Simulation summary

Rh2In2O7 [Fd-3m] was studied in r2SCAN meta-GGA, where its crystal density equals 7.39 g/cm³, its signed distance to the hull of all other phases (positive above) equals 41 meV/atom, its cohesion energy equals 4.55 eV per atom and its DOS(EF) equals 0.38 per eV per atom.

Within r2SCAN meta-GGA, HfLaN2 [P6_3/mmc] is found to have a crystal density of 9.80 g/cm³, a signed distance to the hull of all other phases (positive above) of 159 meV/atom, a cohesion energy of 6.59 eV per atom and a DOS(EF) of 0.34 per eV per atom.

Within r2SCAN+rVV10, AlOF [Pnma] is found to have a crystal density of 3.38 g/cm³, a signed distance to the hull of all other phases (positive above) of 45 meV/atom and a cohesion energy of 6.05 eV per atom.

Within r2SCAN meta-GGA, HgNa4Te2 [P4/mmm] is found to have a crystal density of 4.37 g/cm³, a signed distance to the hull of all other phases (positive above) of 47 meV/atom and a cohesion energy of 2.25 eV per atom.